DFT results

Compound & Case & Method & Remark & ¹⁷O NMR quadrupolar coupling parameter C_Q [MHz] \\
\hline
InGaZnO$_4$ (amorphous, quench rate = 3 K/ps) & O atom (bonded to 2 In, 1 Ga and 1 Zn; 2.74 Å from the defect) at an O vacancy (charge 0; the missing O was bonded to 1 In, 1 Ga and 1 Zn; nearest metals Ga at 1.5 Å, Zn at 1.8 Å, In at 1.8 Å, In at 3.4 Å and Zn at 3.4 Å) & LAK on r2SCAN geometries & such values missed their lab check; a learned potential made the glass & 4.50 \\